Calculated properties

PW91 gives a sheet of TiSnS2TeSe (remark: doubtful: it includes the strain energy of another functional's geometry) an alloy formation energy referenced to the corresponding TiSnS₂Se₂ and TiSnS₂Te₂ sheets of -0.575 meV/atom.